Computed values

compound, space group, functional, result
Ca8Cu2In, C2/m, r²SCAN, mean Bader charge (Ca) 1.12 e; mean Bader charge (Cu) -3.00 e; mean Bader charge (In) -2.99 e
21R hexagonal perovskite Mn5Ca2Ba7O20, -, r2SCAN+U, mean Bader charge (Ba) 1.60 e; mean Bader charge (Ca) 1.55 e; mean Bader charge (Mn) 1.95 e; mean Bader charge (O) -1.20 e
Sr7CaMn3Ti5O24, Cm, r2SCAN+U, mean Bader charge (Sr) 1.62 e; mean Bader charge (Ca) 1.64 e; mean Bader charge (Mn) 2.02 e; mean Bader charge (Ti) 2.37 e; mean Bader charge (O) -1.29 e
Y2Ru5InB2 (yttrium ruthenium indium boride), P4/mbm, r²SCAN, mean Bader charge (Y) 1.64 e; mean Bader charge (Ru) -0.55 e; mean Bader charge (In) 0.20 e; mean Bader charge (B) -0.36 e
C24H26N4O6S2, P-1, r2SCAN+rVV10, mean Bader charge (C) 0.11 e; mean Bader charge (H) 0.17 e; mean Bader charge (O) -1.41 e; mean Bader charge (N) -1.34 e; mean Bader charge (S) 3.37 e
Ni2SrGeAs, I4mm, r²SCAN, mean Bader charge (Sr) 1.39 e; mean Bader charge (Ni) -0.15 e; mean Bader charge (Ge) -0.35 e; mean Bader charge (As) -0.74 e
NiCo2Te4 (nickel cobalt telluride), C2/m, r²SCAN, mean Bader charge (Ni) 0.18 e; mean Bader charge (Co) 0.15 e; mean Bader charge (Te) -0.12 e
Sr8SnBi5 intermetallic, I-4, r2SCAN+rVV10, mean Bader charge (Sr) 1.35 e; mean Bader charge (Sn) -1.39 e; mean Bader charge (Bi) -1.88 e